DFT results

ZrNbO4 (I41md) by r²SCAN => net magnetization 0.17 μB/atom
trigonal indium tungsten oxide (InWO) (P-3, #147) by r²SCAN+rVV10 => net magnetization 0.00 μB/atom